Simulation summary

formula & symmetry & method & result \\
\hline
Y₃Sb₂Se & P-3m1 & r2SCAN+rVV10 & Bader volume averaged over Y sites 16.6 Å³; Bader volume averaged over Sb sites 40.8 Å³; Bader volume averaged over Se sites 33.9 Å³ \\
RhPd₈Au₂ & C2/m & r2SCAN & Bader volume averaged over Rh sites 14.7 Å³; Bader volume averaged over Pd sites 15.0 Å³; Bader volume averaged over Au sites 17.0 Å³ \\
C₆H₈N₄S & C2/c & r2SCAN+rVV10 & Bader volume averaged over C sites 9.3 Å³; Bader volume averaged over H sites 4.7 Å³; Bader volume averaged over N sites 13.2 Å³; Bader volume averaged over S sites 30.8 Å³ \\
MgNb₃Ru₄ & I4/mmm & r2SCAN & Bader volume averaged over Mg sites 4.9 Å³; Bader volume averaged over Nb sites 13.2 Å³; Bader volume averaged over Ru sites 19.7 Å³ \\
Ba₆BiAs₂Br₃ & C2/m & r2SCAN+rVV10 & Bader volume averaged over Ba sites 30.8 Å³; Bader volume averaged over Bi sites 58.4 Å³; Bader volume averaged over As sites 48.5 Å³; Bader volume averaged over Br sites 44.8 Å³ \\
Cs₂AuBr₇ & I4/mmm & r2SCAN+rVV10 & Bader volume averaged over Cs sites 42.2 Å³; Bader volume averaged over Au sites 19.3 Å³; Bader volume averaged over Br sites 36.2 Å³ \\
Sr₃Mg₂ & P4/mbm & r2SCAN & Bader volume averaged over Sr sites 31.4 Å³; Bader volume averaged over Mg sites 59.6 Å³ \\
Ti6Mn5Fe & Immm & r2SCAN & Bader volume averaged over Ti sites 10.5 Å³; Bader volume averaged over Mn sites 17.0 Å³; Bader volume averaged over Fe sites 17.3 Å³ \\
Fe₁₉Ge₁₂ & C2 & r2SCAN & Bader volume averaged over Fe sites 11.3 Å³; Bader volume averaged over Ge sites 16.5 Å³ \\
HfZrMoPt & P4mm & r2SCAN & Bader volume averaged over Hf sites 14.0 Å³; Bader volume averaged over Zr sites 13.9 Å³; Bader volume averaged over Mo sites 21.1 Å³; Bader volume averaged over Pt sites 23.9 Å³ \\
Ba₄InPu₃O₁₂ & P-1 & r2SCAN+U & Bader volume averaged over Ba sites 23.8 Å³; Bader volume averaged over In sites 11.9 Å³; Bader volume averaged over Pu sites 15.1 Å³; Bader volume averaged over O sites 14.5 Å³ \\
Ir₈In & I4/mmm & r2SCAN & Bader volume averaged over Ir sites 15.1 Å³; Bader volume averaged over In sites 12.3 Å³ \\
PuAuAs₂ & P4/nmm & r2SCAN & Bader volume averaged over Pu sites 19.7 Å³; Bader volume averaged over Au sites 19.4 Å³; Bader volume averaged over As sites 21.6 Å³ \\
PdGa2I6Br2 & C2/m & r2SCAN+rVV10 & Bader volume averaged over Pd sites 20.1 Å³; Bader volume averaged over Ga sites 14.7 Å³; Bader volume averaged over I sites 44.9 Å³; Bader volume averaged over Br sites 41.4 Å³ \\
W₂CoRh & I4/mmm & r2SCAN & Bader volume averaged over W sites 14.2 Å³; Bader volume averaged over Co sites 11.5 Å³; Bader volume averaged over Rh sites 15.6 Å³ \\
Mg3NiRh2In3 & P-62m & r2SCAN & Bader volume averaged over Mg sites 6.0 Å³; Bader volume averaged over Ni sites 17.4 Å³; Bader volume averaged over Rh sites 27.2 Å³; Bader volume averaged over In sites 22.2 Å³ \\
Sr₂NiGa₃ & Pmm2 & r2SCAN & Bader volume averaged over Sr sites 20.5 Å³; Bader volume averaged over Ni sites 23.9 Å³; Bader volume averaged over Ga sites 27.1 Å³ \\
La₃MgCu₃ & Cmcm & r2SCAN & Bader volume averaged over La sites 26.4 Å³; Bader volume averaged over Mg sites 13.4 Å³; Bader volume averaged over Cu sites 25.5 Å³ \\
CaMg₃₀VO₃₂ & P4/mmm & r2SCAN+U & Bader volume averaged over Ca sites 9.8 Å³; Bader volume averaged over Mg sites 4.5 Å³; Bader volume averaged over V sites 9.4 Å³; Bader volume averaged over O sites 14.1 Å³ \\
C₆H₆CdN₄O₄ & P-1 & r2SCAN+rVV10 & Bader volume averaged over Cd sites 14.5 Å³; Bader volume averaged over C sites 9.3 Å³; Bader volume averaged over O sites 16.6 Å³; Bader volume averaged over N sites 13.2 Å³; Bader volume averaged over H sites 4.6 Å³ \\
RbK₂ScV₂O₈ & P-3m1 & r2SCAN & Bader volume averaged over Rb sites 25.6 Å³; Bader volume averaged over K sites 18.1 Å³; Bader volume averaged over Sc sites 8.4 Å³; Bader volume averaged over V sites 7.5 Å³; Bader volume averaged over O sites 16.5 Å³ \\
C11H9N5S & P-1 & r2SCAN+rVV10 & Bader volume averaged over C sites 9.6 Å³; Bader volume averaged over H sites 6.2 Å³; Bader volume averaged over N sites 15.1 Å³; Bader volume averaged over S sites 32.1 Å³ \\
Pu₅Pt₃ & P6₃/mcm & r2SCAN & Bader volume averaged over Pu sites 22.7 Å³; Bader volume averaged over Pt sites 26.8 Å³ \\
BaAgInSn₂ & I-4m2 & r2SCAN & Bader volume averaged over Ba sites 29.5 Å³; Bader volume averaged over Ag sites 25.7 Å³; Bader volume averaged over In sites 26.8 Å³; Bader volume averaged over Sn sites 31.8 Å³ \\